Relaxed structures from a DFT study of Mg on Zn's site in Zn2SnO4 (P4122)

They can include metastable forms and reference structures, such as a clean host or a free molecule. Learned potentials proposed many of the starting structures, and made any amorphous part.

A periodic cell (MgO64Sn16Zn31), relaxed in r2SCAN:
112
Lattice="6.133 6.133 -8.6148 6.133 -6.133 -8.6148 -6.133 6.133 -8.6148" pbc="T T T"
Zn 4.758 6.135 -23.699
O 6.076 4.57 -23.639
O 4.556 3.208 -21.621
O 4.567 6.081 -21.595
O 7.709 3.206 -21.458
Zn 6.134 4.763 -21.541
Zn 4.573 7.69 -20.454
O 2.925 4.556 -19.469
Sn 7.565 3.067 -19.385
O 6.193 4.569 -19.44
O 2.928 1.581 -19.304
O 6.192 1.566 -19.329
O 9.06 1.579 -19.301
O 2.922 7.713 -19.301
Zn 4.576 4.576 -18.314
O 1.544 0.078 -17.277
O 7.699 0.055 -17.283
O 1.55 2.91 -17.315
O 7.714 2.928 -17.311
O 1.565 6.186 -17.284
O 1.575 9.063 -17.311
O 4.565 0.055 -17.179
O 10.72 0.079 -17.185
Sn 3.063 1.428 -17.233
Zn 6.132 1.373 -17.231
Sn 9.2 1.428 -17.231
O 4.55 2.928 -17.152
O 4.565 6.189 -17.179
Sn 3.064 7.564 -17.232
Zn 1.554 4.566 -16.155
O -0.059 1.57 -15.152
O 3.204 1.578 -15.162
O 9.337 1.58 -15.16
O 3.207 7.711 -15.162
Zn 4.752 0.001 -15.078
O 6.071 1.566 -15.134
Sn -1.436 3.067 -15.067
Sn 4.697 3.066 -15.079
Zn -1.378 6.133 -15.077
Zn 4.753 6.134 -15.078
O -0.059 7.697 -15.133
Sn -1.428 9.201 -15.08
O 3.206 -1.577 -14.995
O 6.073 -1.563 -15.022
O 9.343 -1.574 -14.998
O -0.062 4.568 -15.021
O 3.203 4.554 -14.995
O 6.071 4.568 -15.023
Zn 1.546 1.558 -14.01
Zn 7.687 1.559 -14.005
Zn 1.559 7.691 -14.006
O 4.556 -2.928 -13.005
O 4.566 -0.054 -12.977
O -1.581 3.207 -12.998
O 4.555 3.206 -13.006
O -1.568 6.079 -12.976
O 4.565 6.078 -12.976
Sn 3.067 -1.431 -12.923
Zn 6.132 -1.37 -12.924
Sn 9.2 -1.426 -12.928
O 1.567 -0.054 -12.871
O 7.699 -0.054 -12.871
Sn 3.065 4.702 -12.924
Zn 0 4.763 -12.923
Zn 6.131 4.762 -12.923
O 1.566 6.079 -12.87
O 7.712 -2.926 -12.848
O 1.575 3.205 -12.843
O 7.707 3.208 -12.842
Zn 4.573 1.559 -11.842
Zn -1.556 7.693 -11.844
O 2.928 -1.578 -10.851
O 2.924 4.557 -10.853
Sn 7.566 -3.068 -10.779
O 6.193 -1.565 -10.826
Zn 1.378 0.001 -10.77
Zn 7.509 0.001 -10.769
Sn 1.429 3.067 -10.77
Sn 7.559 3.069 -10.768
O -3.211 4.559 -10.85
O 0.058 4.57 -10.825
O 6.187 4.57 -10.824
Zn 1.378 6.134 -10.77
O 6.189 -4.564 -10.695
O 0.059 1.564 -10.715
O 2.924 1.579 -10.686
O 6.19 1.564 -10.715
Zn 4.577 -1.568 -9.691
Zn -1.559 4.574 -9.698
Zn 4.571 4.59 -9.688
O 1.566 0.057 -8.668
O 1.576 2.928 -8.697
Mg 6.133 -4.719 -8.616
O 4.564 0.052 -8.563
Zn -0.001 1.373 -8.616
Sn 3.067 1.431 -8.617
Zn 6.131 1.371 -8.616
O 4.581 -3.224 -8.533
O -1.578 2.927 -8.535
O 4.555 2.93 -8.537
Zn 1.555 -1.556 -7.534
Zn -4.574 4.589 -7.545
Zn 1.557 4.574 -7.534
O -0.06 1.564 -6.518
O 3.208 1.579 -6.547
Sn -1.431 3.067 -6.462
O 3.204 -1.578 -6.377
Zn 1.558 1.557 -5.393
Sn 3.063 -1.426 -4.304
O 1.563 -0.053 -4.252
Zn -1.548 1.558 -3.224
Zn 1.37 0.002 -2.148

A periodic cell (MgO64Sn16Zn31, charge +2), relaxed in r2SCAN with forces of up to 0.24 eV/Å left:
112
Lattice="6.133 6.133 -8.6148 6.133 -6.133 -8.6148 -6.133 6.133 -8.6148" pbc="T T T"
O 6.031 4.655 -23.691
Zn 4.771 6.215 -23.487
O 4.551 3.23 -21.634
O 7.675 3.227 -21.465
Sn 3.075 4.712 -21.54
Zn 6.142 4.765 -21.531
O 4.568 6.088 -21.513
O 2.997 4.612 -19.453
Sn 7.511 3.099 -19.393
O 6.185 4.611 -19.435
O 2.847 1.543 -19.295
O 6.151 1.581 -19.311
O 8.966 1.616 -19.338
Sn 1.596 3.167 -19.331
O 2.935 7.684 -19.287
Zn 4.629 4.606 -18.254
O 7.83 0.077 -17.293
Sn 9.222 1.543 -17.292
O 1.56 2.904 -17.314
O 7.715 2.962 -17.317
O 1.56 6.182 -17.3
O 1.574 9.058 -17.321
O 4.61 0.038 -17.174
O 1.551 0.1 -17.248
Sn 3.115 1.395 -17.212
Zn 6.178 1.356 -17.221
O 4.547 2.916 -17.155
Zn 0 7.518 -17.227
Sn 3.062 7.565 -17.213
O 4.572 6.206 -17.146
Mg 0.128 1.524 -17.041
Zn 1.553 4.613 -16.126
O 9.406 1.508 -15.223
O 3.22 1.558 -15.156
O -0.063 1.586 -15.091
O 6.095 1.553 -15.15
Sn 4.711 3.055 -15.081
Zn 4.767 6.127 -15.078
Zn -1.388 6.168 -15.072
O -0.069 7.738 -15.14
O 3.201 7.71 -15.149
Sn -1.434 9.243 -15.1
O 3.216 -1.579 -14.986
O 6.095 -1.581 -15.006
O 9.367 -1.5 -15
Zn 4.78 -0.014 -15.049
Sn -1.448 3.102 -15.045
O 3.199 4.529 -15.018
O -0.071 4.591 -15.018
O 6.08 4.556 -15.015
Zn 7.696 1.538 -14.01
Zn 1.595 1.559 -13.963
Zn 1.546 7.701 -14.009
O 4.553 -2.96 -12.993
O 4.587 -0.095 -12.957
O -1.59 3.219 -12.994
O 4.542 3.182 -13.017
Sn 3.041 4.673 -12.962
O 4.55 6.037 -13.006
O -1.588 6.09 -12.98
Sn 3.067 -1.445 -12.918
Zn 6.133 -1.427 -12.912
O 1.573 -0.063 -12.867
O 7.692 -0.08 -12.858
O 7.743 3.177 -12.856
Zn 6.129 4.728 -12.933
Zn -0.01 4.777 -12.912
O 1.565 6.081 -12.883
O 7.722 -2.958 -12.772
O 1.554 3.206 -12.842
Zn 4.365 7.645 -11.95
Zn 4.568 1.539 -11.853
Zn -1.557 7.704 -11.87
Zn -1.548 1.595 -11.798
O 6.228 4.494 -10.873
O 2.921 4.563 -10.887
O 6.201 -1.672 -10.796
O 2.923 -1.58 -10.849
Zn 1.396 0.03 -10.768
Zn 7.494 0.014 -10.772
Sn 7.599 3.016 -10.789
Sn 1.43 3.083 -10.768
O -3.201 4.545 -10.837
O 0.064 4.591 -10.821
Zn 1.368 6.153 -10.786
O 6.187 1.543 -10.716
O 0.067 1.583 -10.7
O 2.932 1.598 -10.682
Zn 4.589 4.419 -9.87
Zn 4.553 -1.529 -9.68
Zn -1.545 4.546 -9.687
O 4.831 6.44 -9.272
O 1.568 0.081 -8.669
O 1.583 2.955 -8.699
O 4.56 0.08 -8.555
Zn 0.004 1.397 -8.608
Sn 3.06 1.456 -8.611
O 4.621 -3.199 -8.507
O -1.578 2.92 -8.523
O 4.545 2.967 -8.548
Zn 1.55 -1.522 -7.54
Zn -4.562 4.565 -7.536
Zn 1.564 4.59 -7.541
O -0.05 1.565 -6.501
O 3.203 1.619 -6.541
Sn -1.429 3.061 -6.46
O 3.187 -1.573 -6.365
Zn 1.56 1.535 -5.377
Sn 3.047 -1.419 -4.291
O 1.534 -0.04 -4.171
Zn 1.383 -0.093 -2.068
O -0.51 1.07 -1.734

A periodic cell (MgO64Sn16Zn31), relaxed in r2SCAN with forces of up to 0.11 eV/Å left:
112
Lattice="6.133 6.133 -8.6148 6.133 -6.133 -8.6148 -6.133 6.133 -8.6148" pbc="T T T"
Zn 4.752 6.137 -23.692
O 6.075 4.571 -23.636
O 4.555 3.205 -21.618
O 4.567 6.079 -21.588
O 7.707 3.198 -21.455
Sn 3.067 4.702 -21.535
Zn 6.136 4.763 -21.538
Zn 4.57 7.692 -20.452
O 2.925 4.555 -19.466
Sn 7.561 3.065 -19.381
O 6.191 4.568 -19.438
O 2.925 1.578 -19.3
O 6.189 1.563 -19.328
O 9.056 1.576 -19.302
O 2.925 7.712 -19.299
Zn 4.575 4.577 -18.312
O 1.57 0.058 -17.276
O 7.698 0.053 -17.283
O 1.58 2.929 -17.309
O 7.707 2.927 -17.309
O 1.566 6.191 -17.283
O 1.578 9.061 -17.311
O 4.568 0.054 -17.177
O 10.697 0.055 -17.178
Zn -0.001 1.373 -17.222
Sn 3.073 1.433 -17.231
Zn 6.134 1.37 -17.228
Sn 9.197 1.43 -17.234
O 4.56 2.93 -17.153
O 4.567 6.189 -17.176
Sn 3.067 7.564 -17.229
Zn 1.558 4.581 -16.152
Zn 1.56 10.704 -16.15
O 3.207 1.585 -15.166
O 9.334 1.578 -15.162
O 3.209 7.711 -15.159
Zn 4.75 0.002 -15.075
O -0.068 1.571 -15.128
O 6.073 1.563 -15.13
Sn -1.436 3.066 -15.082
Sn 4.703 3.065 -15.081
Zn -1.376 6.132 -15.075
Zn 4.755 6.132 -15.075
O -0.058 7.697 -15.131
Sn -1.428 9.201 -15.075
O 3.207 -1.58 -14.988
O 6.073 -1.562 -15.019
O 9.342 -1.576 -14.991
O -0.058 4.565 -15.022
O 3.204 4.552 -14.99
O 6.073 4.568 -15.021
Mg 1.56 1.559 -14.007
Zn 7.69 1.556 -14.004
Zn 1.559 7.687 -14.003
O 4.558 -2.93 -13.001
O 4.563 -0.057 -12.973
O -1.579 3.204 -13.006
O 4.554 3.202 -13.005
O -1.565 6.075 -12.976
O 4.566 6.075 -12.975
Sn 3.065 -1.438 -12.915
Zn 6.134 -1.37 -12.922
O 1.573 -0.062 -12.871
O 7.701 -0.055 -12.867
Sn 3.065 4.7 -12.917
Zn 0.002 4.754 -12.922
Zn 6.133 4.76 -12.922
O 1.566 6.075 -12.87
O 7.71 -2.928 -12.84
O 1.584 3.204 -12.833
O 7.709 3.205 -12.842
Zn 4.581 1.556 -11.837
Zn -1.559 7.689 -11.843
Zn 4.575 7.688 -11.839
O -3.207 4.556 -10.851
Sn 7.561 -3.067 -10.768
O 2.927 -1.583 -10.846
O 6.191 -1.564 -10.823
Zn 1.381 -0.002 -10.774
Zn 7.512 -0.001 -10.768
Sn 1.434 3.072 -10.766
Sn 7.563 3.068 -10.769
O 0.058 4.568 -10.823
O 2.928 4.558 -10.849
O 6.192 4.569 -10.823
Zn 1.376 6.134 -10.77
O 6.191 -4.57 -10.709
O 0.062 1.566 -10.718
O 2.928 1.58 -10.685
O 6.195 1.564 -10.712
Zn 4.575 -1.557 -9.695
Zn -1.558 4.575 -9.696
Zn 4.575 4.575 -9.695
O 1.567 0.055 -8.67
O 1.576 2.929 -8.694
O 4.567 0.057 -8.561
Zn 0.001 1.372 -8.617
Sn 3.066 1.432 -8.614
Zn 6.132 1.374 -8.614
O 4.551 -3.205 -8.539
O -1.576 2.927 -8.534
O 4.557 2.928 -8.533
Zn 1.557 -1.557 -7.535
Zn 1.558 4.576 -7.53
O -0.058 1.564 -6.516
O 3.208 1.579 -6.544
Sn -1.428 3.067 -6.46
O 3.206 -1.577 -6.377
Zn 1.559 1.557 -5.388
Sn 3.065 -1.429 -4.307
O 1.566 -0.055 -4.253
Zn 1.377 0 -2.151

A periodic cell (MgO64Sn16Zn31, charge +2), relaxed in r2SCAN with forces of up to 0.17 eV/Å left:
112
Lattice="6.133 6.133 -8.6148 6.133 -6.133 -8.6148 -6.133 6.133 -8.6148" pbc="T T T"
Zn 4.723 6.133 -23.687
O 6.076 4.573 -23.585
O 4.535 3.175 -21.622
O 4.606 6.034 -21.571
O 7.698 3.378 -21.511
Zn 6.019 4.601 -21.5
Zn 4.56 7.681 -20.464
Sn 7.591 3.104 -19.419
O 2.941 4.52 -19.439
O 6.185 4.591 -19.449
O 2.933 1.549 -19.278
O 6.183 1.629 -19.344
O 9.05 1.637 -19.327
O 2.93 7.698 -19.289
Zn 4.547 4.54 -18.265
O 7.649 0.084 -17.292
O 7.666 2.971 -17.348
O 1.57 6.195 -17.289
O 1.59 9.04 -17.292
O 10.641 0.066 -17.178
Sn 3.035 1.332 -17.242
Zn 6.114 1.435 -17.246
Sn 9.151 1.447 -17.247
O 1.59 2.864 -17.231
Zn 0 7.513 -17.227
Sn 3.081 7.554 -17.226
O 4.579 0.044 -17.143
O 4.569 6.147 -17.143
O 4.46 2.844 -17.003
Zn 1.529 4.615 -16.197
Zn 7.678 4.574 -16.125
Zn 1.556 10.68 -16.116
O -0.207 1.604 -15.203
O 9.25 1.595 -15.176
Zn 4.931 -0.081 -15.108
O 6.059 1.567 -15.1
Zn -1.364 6.134 -15.058
Zn 4.775 6.132 -15.062
O -0.057 7.704 -15.124
O 3.227 7.66 -15.148
Sn -1.443 9.202 -15.091
O 9.346 -1.566 -14.982
Sn 4.741 3.077 -14.972
O -0.047 4.488 -15.004
O 6.066 4.576 -14.988
O 3.074 1.268 -14.928
O 3.1 4.364 -14.934
Mg 1.346 2.205 -14.3
Zn 1.567 7.716 -14.025
O 2.185 0.487 -13.922
Zn 7.687 1.553 -13.941
O 4.556 -2.937 -13.004
Sn 3.149 -1.385 -13.033
O 4.678 -0.081 -12.968
O -1.611 3.188 -13.02
O 4.528 3.202 -12.951
O -1.572 6.064 -12.972
O 4.568 6.078 -12.982
Zn 6.173 -1.451 -12.888
Sn 9.192 -1.453 -12.91
Sn -3.073 4.689 -12.884
Sn 3.055 4.747 -12.87
Zn -0.021 4.791 -12.887
Zn 6.139 4.77 -12.876
O 1.563 6.138 -12.852
O 7.721 -2.95 -12.795
O 7.714 -0.076 -12.842
O 7.69 3.209 -12.814
O 1.526 3.325 -12.776
Zn 4.574 1.538 -11.819
Zn -1.572 7.672 -11.849
O 2.867 -1.415 -10.971
O 6.208 -1.59 -10.782
Zn 7.502 -0.002 -10.766
O 0.096 1.516 -10.77
O -3.211 4.552 -10.817
O 0.036 4.568 -10.786
O 2.905 4.58 -10.818
O 6.18 4.558 -10.802
Zn 1.324 6.151 -10.758
O 6.186 -4.572 -10.682
Sn 7.58 -3.09 -10.722
O 2.899 1.545 -10.69
O 6.191 1.557 -10.696
Sn 1.425 3.072 -10.742
Sn 7.561 3.061 -10.743
Zn 1.358 -0.022 -10.598
Zn 4.563 -1.522 -9.714
Zn -1.571 4.533 -9.665
Zn 4.56 4.586 -9.688
O 1.575 2.915 -8.692
Zn 6.07 -4.776 -8.626
O 4.455 -3.155 -8.567
O 1.569 0.068 -8.609
Zn -0.002 1.374 -8.598
Sn 3.077 1.448 -8.6
O -4.61 6.152 -8.647
O 4.563 0.059 -8.548
O -1.533 2.871 -8.535
O 4.557 2.937 -8.535
Zn 1.596 4.581 -7.562
Sn 4.572 -3.033 -6.495
O -0.021 1.526 -6.494
O 3.218 1.581 -6.537
Sn -1.385 3.008 -6.459
O 3.17 -1.526 -6.354
O -2.852 4.475 -6.446
O 0.01 4.496 -6.393
Zn 1.593 1.544 -5.359
O 1.572 -0.062 -4.22
Zn -1.545 1.565 -3.222
Zn 1.347 -0.017 -2.147

A periodic cell (MgO160Sn40Zn79), relaxed in r2SCAN:
280
Lattice="6.133 12.266 -8.6148 6.133 12.266 8.6148 12.266 -6.133 -8.6148" pbc="T T T"
Zn 17.029 6.136 -15.08
O 18.343 7.706 -15.15
O 16.821 3.209 -13.005
O 16.833 6.077 -12.978
O 16.82 9.341 -12.999
Sn 15.331 4.703 -12.924
O 13.831 6.076 -12.867
Zn 18.397 10.893 -12.919
O 13.843 9.338 -12.839
O 19.972 9.338 -12.839
Zn 16.842 7.692 -11.846
O 15.192 4.556 -10.853
O 15.191 10.689 -10.851
Zn 13.641 -0.003 -10.767
Sn 13.7 3.065 -10.77
O 12.326 4.565 -10.822
Zn 13.643 6.132 -10.767
Sn 13.698 9.198 -10.768
Sn 19.831 9.198 -10.769
O 12.326 10.7 -10.822
O 18.458 10.7 -10.82
Zn 19.776 12.266 -10.767
O 12.326 1.565 -10.714
O 15.196 1.577 -10.685
O 12.325 7.698 -10.714
O 15.195 7.712 -10.684
O 18.457 7.698 -10.712
O 18.459 13.833 -10.714
O 21.329 13.845 -10.684
Zn 10.705 4.578 -9.697
Zn 16.839 4.577 -9.697
Zn 10.705 10.709 -9.696
Zn 16.838 10.711 -9.696
O 13.834 0.055 -8.668
O 13.843 2.924 -8.698
O 13.833 6.191 -8.668
O 7.711 9.06 -8.697
O 13.843 9.059 -8.697
O 7.673 12.346 -8.659
O 13.832 12.324 -8.668
O 19.966 12.325 -8.667
O 19.975 15.191 -8.697
Mg 12.267 -4.709 -8.612
O 10.701 0.054 -8.558
Zn 12.268 1.374 -8.614
Sn 15.334 1.431 -8.615
O 10.7 6.191 -8.56
O 16.833 6.191 -8.56
Zn 12.267 7.508 -8.613
Zn 18.399 7.508 -8.613
Sn 9.201 7.566 -8.614
Sn 15.333 7.566 -8.614
O 10.697 12.321 -8.559
O 16.832 12.324 -8.559
Zn 12.264 13.641 -8.615
Zn 18.399 13.641 -8.614
Sn 15.333 13.699 -8.615
Sn 21.467 13.7 -8.614
O 10.688 2.928 -8.533
O 10.689 9.061 -8.531
O 16.82 9.063 -8.531
O 16.82 15.196 -8.532
Zn 13.817 -1.57 -7.546
Zn 7.687 4.571 -7.543
Zn 13.821 4.571 -7.542
Zn 7.688 10.716 -7.548
Zn 13.821 10.706 -7.54
Zn 19.953 10.705 -7.543
Zn 19.953 16.836 -7.541
O 9.338 -4.554 -6.544
Sn 10.831 -3.066 -6.453
Zn 10.89 0.001 -6.459
O 9.34 1.577 -6.545
O 12.206 1.568 -6.514
O 15.473 1.577 -6.545
Sn 10.833 3.068 -6.463
Zn 10.889 6.134 -6.46
Zn 17.022 6.134 -6.46
O 6.073 7.7 -6.513
O 9.341 7.711 -6.544
O 12.206 7.701 -6.513
O 15.472 7.711 -6.543
O 18.339 7.701 -6.515
Sn 4.701 9.202 -6.461
Sn 10.833 9.202 -6.461
Sn 16.965 9.202 -6.461
Zn 10.889 12.266 -6.459
Zn 17.021 12.267 -6.46
O 9.337 13.842 -6.543
O 12.205 13.833 -6.516
O 15.472 13.844 -6.544
O 18.338 13.834 -6.514
O 21.606 13.845 -6.544
Sn 10.829 15.333 -6.462
Sn 16.965 15.334 -6.462
Zn 17.022 18.399 -6.46
O 9.336 -1.579 -6.377
O 12.205 -1.565 -6.404
O 9.335 4.554 -6.378
O 12.207 4.568 -6.407
O 15.469 4.556 -6.376
O 6.076 10.7 -6.404
O 9.336 10.689 -6.378
O 12.207 10.701 -6.405
O 15.469 10.688 -6.375
O 18.339 10.702 -6.406
O 12.204 16.832 -6.408
O 15.467 16.82 -6.378
O 18.339 16.834 -6.406
O 21.604 16.824 -6.38
Zn 7.694 1.556 -5.39
Zn 13.826 1.556 -5.388
Zn 7.694 7.689 -5.389
Zn 13.827 7.689 -5.388
Zn 7.683 13.822 -5.39
Zn 13.825 13.82 -5.389
Zn 19.959 13.822 -5.389
Zn 19.958 19.955 -5.389
O 10.697 -0.057 -4.36
O 4.555 3.208 -4.391
O 10.689 3.208 -4.391
O 16.822 3.208 -4.391
O 4.566 6.074 -4.359
O 10.699 6.075 -4.36
O 16.833 6.076 -4.359
O 10.689 9.341 -4.39
O 16.824 9.34 -4.389
O 10.7 12.207 -4.359
O 16.832 12.208 -4.36
O 10.687 15.474 -4.391
O 16.821 15.474 -4.391
O 10.697 18.34 -4.361
O 16.83 18.341 -4.361
Zn 6.131 -1.375 -4.306
Sn 9.197 -1.431 -4.307
O 7.698 -0.057 -4.253
O 13.83 -0.056 -4.251
Sn 9.198 4.7 -4.308
Sn 15.332 4.701 -4.306
Zn 6.132 4.758 -4.307
Zn 12.266 4.758 -4.307
O 7.698 6.075 -4.252
O 13.832 6.076 -4.252
Sn 9.197 10.834 -4.309
Sn 15.333 10.832 -4.304
Zn 6.132 10.891 -4.306
Zn 12.266 10.889 -4.304
Zn 18.398 10.892 -4.306
O 7.698 12.209 -4.252
O 19.964 12.208 -4.252
Sn 9.195 16.966 -4.309
Zn 12.263 17.024 -4.307
Sn 15.329 16.966 -4.308
Zn 18.397 17.024 -4.306
O 13.83 18.341 -4.253
O 7.711 3.204 -4.225
O 13.845 3.205 -4.224
O 7.712 9.337 -4.224
O 13.845 9.337 -4.222
O 19.977 9.337 -4.228
O 13.833 12.207 -4.25
O 13.843 15.469 -4.225
O 19.977 15.471 -4.226
Zn 4.578 1.562 -3.234
Zn 10.712 1.563 -3.235
Zn 4.578 7.695 -3.235
Zn 10.714 7.695 -3.234
Zn 16.854 7.693 -3.229
Zn 10.711 13.828 -3.235
Zn 16.844 13.828 -3.235
Zn 10.711 19.961 -3.234
Zn 16.844 19.96 -3.235
Zn 7.509 0 -2.152
Sn 7.566 3.064 -2.155
Sn 13.7 3.066 -2.154
O 2.925 4.553 -2.236
O 6.193 4.565 -2.207
O 9.059 4.555 -2.237
O 12.326 4.567 -2.207
O 15.194 4.557 -2.234
Zn 7.51 6.132 -2.153
Zn 13.644 6.133 -2.153
Sn 7.568 9.197 -2.154
Sn 13.704 9.197 -2.152
Sn 19.833 9.195 -2.16
O 6.194 10.698 -2.206
O 9.06 10.689 -2.237
O 12.329 10.697 -2.204
O 15.198 10.685 -2.232
O 18.46 10.696 -2.206
Zn 7.51 12.265 -2.152
Zn 13.644 12.264 -2.152
Sn 13.699 15.33 -2.155
O 9.058 16.822 -2.238
O 12.325 16.831 -2.207
O 15.192 16.82 -2.237
Zn 13.642 18.398 -2.152
Sn 13.698 21.463 -2.153
O 2.931 1.578 -2.069
O 6.192 1.565 -2.099
O 9.063 1.579 -2.07
O 6.193 7.698 -2.099
O 9.064 7.711 -2.07
O 12.327 7.699 -2.096
O 15.199 7.71 -2.07
O 18.454 7.701 -2.075
O 9.061 13.845 -2.071
O 12.325 13.83 -2.099
O 15.196 13.843 -2.07
O 12.325 19.963 -2.098
O 15.196 19.977 -2.07
Zn 4.572 4.577 -1.082
Zn 10.706 4.578 -1.082
Zn 16.841 4.59 -1.071
Zn 10.706 10.71 -1.082
Zn 16.845 10.697 -1.069
Zn 10.704 16.845 -1.082
O 1.547 2.905 -0.082
O 7.708 2.925 -0.084
O 7.702 6.191 -0.053
O 13.836 6.189 -0.053
O 7.712 9.057 -0.083
O 13.854 9.057 -0.08
O 7.7 12.324 -0.053
O 13.834 12.324 -0.053
O 7.71 15.191 -0.083
O 13.844 15.19 -0.083
O 13.833 18.458 -0.052
Sn 3.062 1.427 0.002
O 16.862 6.214 0.05
Zn 6.134 7.508 0.001
Zn 12.27 7.507 0.002
Sn 9.203 7.565 -0.001
Sn 15.34 7.559 0
Zn 12.267 13.641 0.001
Sn 9.201 13.699 -0.001
Sn 15.336 13.697 -0.001
Zn 12.267 19.775 0.002
O 4.545 2.928 0.082
O 4.568 6.19 0.055
O 10.703 6.19 0.055
O 16.853 9.039 0.086
O 4.555 9.061 0.082
O 10.69 9.062 0.083
O 10.7 12.323 0.054
O 10.687 15.195 0.082
O 10.7 18.457 0.055
O 10.687 21.331 0.084
Zn 7.686 4.571 1.072
Zn 7.688 10.704 1.073
Zn 13.819 10.704 1.073
O 6.073 7.701 2.1
O 9.34 7.711 2.07
O 12.206 7.701 2.1
O 9.34 13.843 2.07
O 12.206 13.833 2.1
O 3.199 4.552 2.236
Zn 4.756 6.134 2.155
Sn 4.699 9.202 2.153
Sn 10.832 9.201 2.154
O 6.074 10.701 2.209
O 9.335 10.688 2.239
O 12.206 10.701 2.208
Zn 10.889 12.266 2.154
Sn 10.832 15.334 2.152
O 9.335 16.82 2.237
O 12.206 16.834 2.208
Zn 10.889 18.4 2.155
Zn 7.693 7.689 3.226
Zn 7.694 13.819 3.224
O 10.688 9.342 4.225
Sn 9.196 10.835 4.309
Zn 6.132 10.89 4.309
O 10.698 12.208 4.254
Sn 9.198 16.966 4.307
O 7.711 9.337 4.391
O 7.697 12.211 4.367
O 6.191 10.697 6.408
O 9.057 10.69 6.381
Zn 7.503 12.264 6.471

A periodic cell (MgO64Sn16Zn31), relaxed in HSE06:
112
Lattice="6.133 6.133 -8.6148 6.133 -6.133 -8.6148 -6.133 6.133 -8.6148" pbc="T T T"
Zn 4.747 6.135 -23.699
O 4.546 3.203 -21.634
O 4.561 6.062 -21.592
Zn 6.134 4.748 -21.541
O 7.718 3.202 -21.445
Zn 4.578 7.685 -20.459
O 2.931 4.547 -19.48
Sn 7.578 3.067 -19.385
O 6.209 4.561 -19.435
O 2.934 1.589 -19.293
O 6.208 1.574 -19.334
O 9.066 1.587 -19.29
O 2.929 7.721 -19.291
Zn 4.58 4.581 -18.309
O 1.55 0.098 -17.274
O 7.705 0.074 -17.28
O 1.559 2.915 -17.328
O 7.724 2.933 -17.324
O 1.572 6.205 -17.281
O 1.585 9.067 -17.324
O 4.559 0.074 -17.182
O 10.714 0.098 -17.188
Sn 3.063 1.44 -17.233
Zn 6.132 1.388 -17.231
Sn 9.2 1.44 -17.231
O 4.559 6.208 -17.182
Sn 3.064 7.576 -17.232
O 4.54 2.933 -17.139
Zn 1.55 4.57 -16.16
O 3.197 1.586 -15.172
O 9.33 1.587 -15.17
O 3.201 7.719 -15.172
Zn 4.742 0.001 -15.078
O -0.075 1.579 -15.147
O 6.055 1.574 -15.129
Sn -1.449 3.067 -15.067
Sn 4.685 3.066 -15.079
Zn -1.389 6.133 -15.077
Zn 4.742 6.133 -15.078
O -0.075 7.706 -15.128
Sn -1.441 9.201 -15.08
O 3.2 -1.585 -14.984
O 9.337 -1.583 -14.987
O 3.197 4.546 -14.985
O -0.078 4.56 -15.026
O 6.055 4.56 -15.028
O -0.073 10.695 -15.029
Zn 1.541 1.553 -14.005
Zn 7.682 1.555 -14
Zn 1.554 7.687 -14.001
O 4.547 -2.932 -13.017
O 4.56 -0.073 -12.974
O -1.59 3.203 -13.011
O 4.545 3.201 -13.018
O -1.574 6.06 -12.973
O 4.559 6.059 -12.973
Sn 3.066 -1.443 -12.923
Zn 6.132 -1.384 -12.924
Sn 9.2 -1.438 -12.928
O 1.573 -0.073 -12.874
O 7.705 -0.073 -12.874
Zn 0 4.748 -12.923
Sn 3.065 4.691 -12.924
Zn 6.131 4.747 -12.922
O 1.572 6.06 -12.874
O 7.721 -2.93 -12.836
O 1.584 3.201 -12.83
O 7.716 3.203 -12.829
Zn 4.577 1.554 -11.847
Zn -1.552 7.689 -11.848
O 2.934 -1.587 -10.862
O 2.931 4.549 -10.863
O -3.205 4.551 -10.86
Sn 7.579 -3.068 -10.78
O 6.209 -1.574 -10.82
Zn 1.389 0 -10.77
Zn 7.52 0.001 -10.77
Sn 1.442 3.067 -10.771
Sn 7.572 3.069 -10.768
O 0.074 4.561 -10.82
O 6.203 4.562 -10.819
Zn 1.389 6.134 -10.77
O 6.205 -4.556 -10.7
O 0.075 1.573 -10.72
O 2.93 1.587 -10.676
O 6.206 1.573 -10.72
Zn 4.581 -1.563 -9.686
Zn -1.554 4.578 -9.693
Zn 4.576 4.595 -9.683
O 1.572 0.076 -8.666
O 1.586 2.932 -8.71
Mg 6.133 -4.705 -8.616
O 4.559 0.072 -8.566
Zn -0.001 1.388 -8.616
Sn 3.067 1.443 -8.617
Zn 6.131 1.385 -8.616
O 4.572 -3.219 -8.52
O -1.587 2.932 -8.522
O 4.546 2.935 -8.524
Zn -4.579 4.594 -7.55
Zn 1.55 -1.551 -7.539
Zn 1.552 4.579 -7.539
O 3.202 1.587 -6.557
O -0.076 1.573 -6.513
Sn -1.444 3.067 -6.462
O 3.198 -1.586 -6.366
O -0.076 4.561 -6.413
Zn 1.553 1.552 -5.388
Sn 3.063 -1.438 -4.304
O 1.569 -0.071 -4.255
Zn -1.543 1.553 -3.228
Zn 1.381 0.002 -2.148
